Ba₂ZnF₆ (P3̄m1, No. 164) was studied in r2SCAN, where its electron effective mass equals 0.50 electron masses.